We ran HSE06+D3(BJ) on a two-dimensional structure of 2H-vanadium(IV) selenide (N = 2 layers) and found that its magnetic moment per atom is 0.33 μ_B/atom. We ran r2SCAN meta-GGA on the (100) surface plane of Sr$_{3}$Au$_{2}$In$_{7}$ intermetallic (C2/m) (t$_{film}$ = 15.0 Å) and found that its workfunction is 3.44 eV. We ran HSE06 hybrid DFT on MnNi$_{3}$ intermetallic (P6$_{3}$/mmc) (remark: doubtful: it includes the strain energy of another functional's geometry) and found that its heat of formation is -0.20 eV atom⁻¹. When the (10$\bar{1}$0) surface plane of Rb$_{3}$HCl$_{2}$ (P$\bar{3}$m1) (t$_{film}$ = 11.7 Å) is calculated with mBEEF, the EA is 0.91 eV. We ran HISS on BaZn$_{2}$ intermetallic (Imma) and found that its density of states within about 0.2 eV of the Fermi energy is 0.480 states/eV per atom. When a cadmium substitutional on aluminum (site 2 of 3) in Al$_{3}$B$_{2}$P$_{5}$ (R3m) (1-in-9 replacement) is calculated with SCAN+rVV10, the computed largest eigenvalue gap in the neighborhood of the Fermi level is 0.750 eV and the computed energy gap between occupied and unoccupied states is 0.000 eV. When Cs substituting for Rb in RbCdCO3F (P-6c2) (1 in 6) is calculated with r2SCAN meta-GGA, the substitutional energy is 0.15 eV. We ran SG4 on Sr2ZrSnO6 (P21/c) (remark: doubtful) and found that its direction-averaged hole mass m$_{h}$ (harmonic mean) is 2.450 m₀. When the (001) surface plane of palladium bismuth arsenide (PdBiAs) (P2$_{1}$3) (t$_{film}$ = 6.3 Å) is calculated with HSE06 hybrid DFT (remark: doubtful), the density of states within about 0.2 eV of the Fermi energy is 0.281 states/eV per atom. We ran DFT (PBEsol) on the (11$\bar{2}$0) surface plane of CaPdAgZn intermetallic (R3m) (t$_{film}$ = 8.8 Å) and found that its workfunction is 3.87 eV. We ran r2SCAN meta-GGA on a sheet of MnCoO4 (C2/m) (2 layers) and found that its magnetic moment per atom is 0.67 μ_B/atom. When the (101) surface of LaNi4Si2 (I4/mcm) (12.8 Å film) is calculated with HSEsol (remark: doubtful: it includes the strain energy of another functional's geometry), the E$_{surf}$ is 1.78 J/m2. When a neutral iridium antisite on the indium site (7-fold site) in Ir$_{3}$In$_{7}$ intermetallic (Im$\bar{3}$m) (40-atom supercell) is calculated with r2SCAN meta-GGA (remark: doubtful: the moment doesn't fit the electron count, so bands are partly filled on this k-mesh), the total magnetization of the cell is 1.25 μB and the largest single-site spin moment (m$_{max}$) is 0.476 μB. When Se substituting for P (next to 4 Ga) in Ga4Al2P3As3 (P-4m2) (16.7% Se) is calculated with AM05, the computed largest eigenvalue gap in the neighborhood of the Fermi level is 1.115 eV and the computed energy gap between occupied and unoccupied states is 0.000 eV. We ran MGGAC on a two-dimensional structure of Ta$_{3}$TeI$_{7}$ (P6$_{3}$mc) (thickness 1 layer) and found that its computed lowest direct band-gap energy E$_{dir}$ is 0.916 eV. When a vanadium substitutional on gallium in alpha-gallium sesquioxide (R$\bar{3}$c) (1-in-16 replacement) is calculated with DD-r2SCANH (remark: doubtful), the computed largest eigenvalue gap in the neighborhood of the Fermi level is 4.460 eV. Experimentally, undoped Ga2O3 (α, corundum, R-3c) has a band gap of 5.1 eV.